First-principles data

1. amorphous Si3N4 with 4.3 NH2 and 4.3 NH per 100 Å² of surface, reaction [C2H2O2]H* + RuO4 → [C2H2O2]ORuO2(OH)* at a full inhibitor layer of acetic acid (bound by AcOH + NH2* → C2H3O2* + NH3; 4.3 per nm²), less one molecule per cell,, slab cell with a surface area of 1.16 nm²: r2SCAN+rVV10 (remark: one patch of a glass that a learned potential made; the slab has a lower form) net Bader charge of the reacting C atom at the TS -0.10 e, net Bader charge of the reacting H atom at the TS 0.47 e
2. (-201) twin boundary in monoclinic ZrO2: r2SCAN meta-GGA (remark: from thin grains and few k-points, so it can be tenths of an eV off) calculated band gap 4.22 eV
3. amorphous InGaZnO4 of low density (5.24 g/cm³), Ga atom (with a share of the trapped electrons; neighbours O at 1.91, 1.92 and 1.94 Å; nearest metal Zn at 2.51 Å; 1.72 Å from the defect) at an O vacancy holding one H (charge -1; as H on metal; the missing O was bonded to 1 Ga and 2 Zn; nearest metals Zn at 1.6 Å, Ga at 1.7 Å, Zn at 2.1 Å, Zn at 2.8 Å and Zn at 3.7 Å): HSE06 on r2SCAN geometries (remark: such values missed their lab check; a learned potential made the glass; it may ionize in a larger cell; metals trap two of the electrons, and in HSE06 such forms are almost never as stable as charge +1) ⁷¹Ga quadrupolar coupling constant C_Q -19.4 MHz, electric field gradient asymmetry parameter 0.63
4. e + Hf(OH)2 → OH + Hf(OH)+ + 2e (dissociative ionization, gas phase): ωB97M-V//ωB97X-D3(BJ) (remark: not checked against measurements; spin-contaminated) thermochemical threshold at 0 K 12.03 eV
5. second intermediate in the aqueous cleavage of the Sn-N bond of Sn(OH)3-NHSn(OH)3 (a cluster model of the oxidised surface of a nitride of Sn) by HF2⁻, 3 further explicit waters, etchant at 1 mol/L, a path on which the metal first binds the new group; at this point: with the bond whole and a new group other than water on the metal: B3LYP-D4/C-PCM Sn–N_LG distance (LG: leaving group) 2.205 angstrom
6. NiAl (Pm-3m, #221), freestanding nanowire (growth direction [111], diameter 1.07 nm), 38 atoms per unit cell, composition Al19Ni19, T = 300 K, transport along the wire axis: r2SCAN meta-GGA (remark: not checked against measurements) ballistic conductance for a Fermi level shift of -0.2 eV 8.87 G₀, ballistic conductance for a Fermi level shift of -0.1 eV 11.3 G₀, ballistic conductance for a Fermi level shift of +0.1 eV 8.87 G₀, ballistic conductance for a Fermi level shift of +0.2 eV 11.1 G₀
7. 4H-SiC, Ru_i migration, path: the lowest for long-range travel within one plane, charge +2: DFT (PBEsol) (remark: not checked against measurements) activation barrier for hopping 3.23 eV
8. appearance of Cl⁺ from gaseous GeOCl under electron impact (co-products: GeO + 2 e⁻): CCSD(T)//ωB97X-D3(BJ) (remark: not checked against measurements) thermochemical threshold at 0 K 14.15 eV
9. reaction Ru(Me-amd)2* + O* → Ru(Me-amd)* + CH3NC(CH3)(O)NCH3* on Ru(10-15), Me-amd: N,N'-dimethylacetamidinate: r2SCAN+rVV10//rev-vdW-DF2 (remark: the same calculation in rev-vdW-DF2 missed its lab check; the saddle is only one stage's, and another may be higher; the barrier may be too low, as DFT didn't follow the whole path; the barrier may be far too high, as the path may not begin at the reactant's lowest pose; DFT didn't follow the whole path) E_a relative to separately adsorbed reactants 1.99 eV
10. zincite (ZnO), O vacancy, uncharged defects, mean over crystal directions: PBEsol (partly with r2SCAN force constants) + T-matrix and Boltzmann transport (remark: the same calculation in r2SCAN missed its lab check; a lower structure may have been missed; this charge state may not be the stable one) lattice thermal conductivity κ_L (300 K, 1e17 defects/cm³) 46.4 W m⁻¹ K⁻¹, phonon heat conductivity for 1 × 10¹⁸ defects per cubic centimetre at room temperature 46.1 W m⁻¹ K⁻¹, lattice heat conductivity for 1 × 10¹⁹ defects per cubic centimeter at room temperature 43.7 W m⁻¹ K⁻¹, 300 K lattice thermal conductivity at a defect density of 1E20 cm-3 32.4 W m⁻¹ K⁻¹, lattice thermal conductivity κ_L (300 K, 1e21 defects/cm³) 14.9 W m⁻¹ K⁻¹
11. an extra Al atom in amorphous Ru72B28, relaxed from the largest voids, mean over sites: RPBE on r2SCAN geometries (remark: not checked against measurements; a learned potential made the glass; other atoms move most in some hops) E_sol at the TS of the minimum-barrier hop (vs. bulk Al) 1.57 eV
12. Hf0.5Zr0.5O2, tetragonal, S.G. P42/nmc, cation sites 12.5% Al and 6.25% W, σ = 0, single SQS configuration, Hf13Zr13Al4W2O64: r2SCAN+rVV10 (remark: not checked against measurements; the tetragonal cell is distorted, and is tetragonal only on average) orientationally averaged ε_∞ 4.79
13. gas-phase reaction SiBr2Cl2 → SiBrCl2 + Br: ωB97M-V//PBE0-D3(BJ) enthalpy of reaction at 298 K 373.1 kJ/mol
14. gas-phase electron-impact dissociative ionization e + AlHI2 → AlHI⁺ + I + 2e: PBE0-D3(BJ)//ωB97X-D3(BJ) (remark: not checked against measurements) thermochemical threshold at 0 K 10.65 eV
15. surface reaction SiCl2F* → SiCl2* + F* on the Si-terminated MnP-type RhSi(011) surface (axes b < a < c): harmonic transition-state theory on r2SCAN+rVV10//rev-vdW-DF2 (remark: the same calculation in rev-vdW-DF2 missed its lab check on barriers) log10 k_f(200 °C) in s⁻¹ 9.2, log10 k_f(300 °C) in s⁻¹ 9.8, log10 k_f(400 °C) in s⁻¹ 10.2, log10 of the site-normalized backward rate constant in s⁻¹ at unit coverages, 300 °C 5.3
16. Al7BN8 (Cm, #8), aluminum-site tin (SnAl), ordered alloy, Wyckoff position 4b, coordinated by 4 N at an average distance of 1.90 Å: DD-RSH-CAM nearest-neighbour Sn–N distance, charge state +1 1.99 angstrom, off-center distance of the Sn dopant, charge state +1 0.03 angstrom, nearest-neighbour Sn–N distance, charge state 0 2.05 angstrom, off-center distance of the Sn dopant, charge state 0 0.19 angstrom, nearest-neighbour Sn–N distance, charge state -1 2.10 angstrom, off-center distance of the Sn dopant, charge state -1 0.30 angstrom
17. methylated amorphous SiO2 (a model of SiOCH), with 2.8 Si-CH3 and 1.4 OH per nm², reaction O-[C10H23Si]* + Ru(EtCp)2 → O-Ru(EtCp)* + [C10H23Si]EtCp (Ru(EtCp)2 = bis(ethylcyclopentadienyl)ruthenium) at a full inhibitor layer of (dimethylamino)dimethyl(octyl)silane (bound by SiMe2(nOct)(NMe2) + H* → SiC10H23* + C2H7N; 0.7 per nm²), 1.45 nm² cell: rev-vdW-DF2//r2SCAN+rVV10 (remark: not checked against measurements; a higher saddle may lie on the way; from a constrained structure, not a true saddle; one patch of a glass that a learned potential made; the slab may have a lower form) E_TS relative to the separated reactants 2.86 eV, transition-state energy relative to the adsorbed state 3.49 eV
18. Hf0.5Zr0.5O2 (polar orthorhombic Pca2₁) doped with Ga on 6.25% of the cation sublattice and charge-balanced by vacancies on 1.56% of O sites, film constrained in plane to the (001) net of the polar phase, biaxially strained by -1%, own lowest-energy orientation, alloy modeled by one Hf15Zr15Ga2O63 SQS: r2SCAN+rVV10 cell volume divided by the number of cation sites 32.88 Å3, σ_in-plane, mean (+ tensile, − compressive) -4.5 GPa
19. the gas-phase ion-pair formation e⁻ + GaOI → GaI⁺ + O⁻ + e⁻: CCSD(T)//ωB97X-D3(BJ) (remark: not checked against measurements) thermochemical threshold at 0 K 11.04 eV
20. interface formed by the (0001) surface of hcp ruthenium and the (111) surface of fcc rhodium, listed from the bottom up, strained by up to 0.3%, each crystal's close-packed rows turned from the last one's by 22°: PBEsol + Landauer transport (remark: the same calculation in r2SCAN missed its lab check; an idealized interface) area-specific resistance 0.546 fΩ m², average electron reflection coefficient, incident from the bottom Ru 44.4 %, average probability that an electron coming from the upper Rh is reflected 57.4 %, area-normalised Landauer conductance, G/A 0.9319 ×10¹⁵ S/m²
21. a free-standing (001) film of 6 cation layers cut from polar orthorhombic (Pca21) HfO2, polar axis c, at -1.5% biaxial strain, bare, faces named by its polarization as cut: r2SCAN on r2SCAN+rVV10 geometries (remark: not checked against measurements) bulk energy difference ΔE (equally strained parent crystal minus unstrained monoclinic P21/c) 93.3 meV per cation
22. Pt2CuAl (P4/mmm, #123), DFT-r2SCAN optimised crystal structure: LAK + Boltzmann transport with a constant relaxation time (remark: the same calculation in r2SCAN missed its lab check on Hall coefficients for a constant mean free path) ordinary R_H at 295 K (H ∥ a, low-field limit, negative if electron-like) 3.27 ×10⁻¹⁰ m³/C, low-field ordinary R_H (295 K, H ∥ c) 9.69 ×10⁻¹⁰ m³/C, ordinary Hall coefficient R_0 in the weak-field limit at 295 K, averaged over directions (negative for electron-like carriers) 5.41 ×10⁻¹⁰ m³/C
23. trivalent Si center back-bonded to two Si atoms and one O atom near the interface of Si(001)/SiO2/HfO2, 0.5 Å into the Si from interface 4, the lower (001) face of Si against SiO2, total charge 0, reaction: among the atoms of Si-H + HF, a step that breaks Si-H, O-H and Hf-F and forms Si-F, Hf-H and H-H: r2SCAN+rVV10 (remark: one path at one site in one model; a more direct path may be much lower; not checked against measurements) relative energy of the transition structure (zero: neutral passivated defect alone + gaseous HF) 0.92 eV
24. WCl* on Si-terminated t-WSi2(112): rev-vdW-DF2 q_ads (Bader) -0.04 e, adsorption-induced work function shift Δφ for a surface area of 1.24 nm² per adsorbate 0.19 eV, wavenumber of the stiffest harmonic adsorbate mode 369 cm⁻¹
25. 2-atom Bi cluster adsorbed on H-passivated Si(100)-2×1, one H bonded to every dimer atom, lowest-energy geometry found, no chemical reaction with the support: r2SCAN+rVV10 (remark: this method missed its lab check; rests on an intact structure that is metastable against reacting with the surface) binding energy per atom relative to isolated adatoms (positive = bound) 1.01 eV, ΔE for detaching one adatom to infinite separation on the surface 2.03 eV
26. F–Bi pair (neutral atoms, isolated), state: lowest found, energy reference: free atoms: scalar-relativistic MP2 (remark: not checked against measurements; lacks spin-orbit coupling, which matters here) interaction energy ΔE_int at 0.9 Å 149.6 eV, interaction energy ΔE_int at 1 Å 93.78 eV, interaction energy ΔE_int at 1.1 Å 56.89 eV, interaction energy ΔE_int at 1.2 Å 33.26 eV, interaction energy ΔE_int at 1.3 Å 18.34 eV, interaction energy ΔE_int at 1.4 Å 9.031 eV
27. pristine (100) surface of TiN, reaction Mo(MeCp)(CO)2(NO) → O* + C8H7MoNO2* (Mo(MeCp)(CO)2(NO) = dicarbonyl(methylcyclopentadienyl)(nitrosyl)molybdenum) at a full inhibitor layer of bis(dimethylamino)dimethylsilane (bound by SiMe2(NMe2)2 → SiC4H12N* + C2H6N*; 1.1 per nm²), slab cell with a surface area of 1.78 nm²: rev-vdW-DF2//r2SCAN+rVV10 (remark: not checked against measurements) reaction energy from the separated reactants to the adsorbed products -2.19 eV
28. cyclo[CH2CH2CH2CHCH] adsorbed on Si-terminated C54-TiSi2(111): rev-vdW-DF2 (remark: this method missed its lab check on binding energies) harmonic-oscillator adsorption free energy at 10 Pa, 200 °C 0.59 eV, harmonic-oscillator adsorption free energy at 10 Pa, 300 °C 0.87 eV, harmonic-oscillator adsorption free energy at 10 Pa, 400 °C 1.15 eV
29. clean (110) surface of molybdenum, C atom (in CH3; bonded to 3 H, and to 3 Mo of the surface) of reacted SiMe3(NMe2) (split into C4H12NSi (on Mo) and CH3 (on Mo)), adsorption density 0.89 nm⁻²: r2SCAN on r2SCAN+rVV10 geometries (remark: other products may be lower) net Bader charge of the carbon atom in the ground state -0.61 e, atoms-in-molecules (AIM) charge on C with the core vacancy present and its charge counted -1.29 e, increase in the adsorbate's Bader electron population with the core hole (an overestimate of the charge transfer) 0.65
30. the first transition state in the aqueous cleavage of the Si-Si bond of SiF2-Si on an edge of a ten-atom cage cut from silicon and capped with H, as on a (100) face (a cluster model of silicon) by HF, 3 further explicit waters, etchant at 1 mol/L, associative path; at this point: Si-F forms and H transfer: B3LYP-D4/C-PCM Si–Si_LG distance (LG: leaving group) 2.344 angstrom, imaginary frequency magnitude 173 cm⁻¹, incipient Si–F bond length 2.394 angstrom, angle between the forming bond and the leaving-group bond 82 °
31. amorphous In-Ga-Zn-O (In:Ga:Zn = 2:1:2), O atom (bonded to 2 In and 1 Ga; 3.22 Å from the defect) at an O vacancy holding two H (charge +2; as one H on metal and a hydroxyl; the missing O was bonded to 2 In, 1 Ga and 1 Zn; nearest metals Zn at 1.9 Å, In at 2.2 Å, Ga at 2.4 Å, In at 2.6 Å and Zn at 3.2 Å): r2SCAN meta-GGA (remark: not checked against measurements; a learned potential made the glass; without the cell's charged background, about 0.2 eV higher per unit of positive charge; with the core hole its sign may differ) O 1s binding energy shift in the initial-state approximation, relative to the O mean in the pristine film -0.36 eV, defect-induced initial-state shift in the O 1s binding energy of the same atom 0.10 eV
32. B(OH)⁺ formation from gaseous BCl(OH)⁺ by neutral loss of Cl: ωB97M-V//ωB97X-D3(BJ) (remark: not checked against measurements) reaction energy for dissociation at 0 K 5.83 eV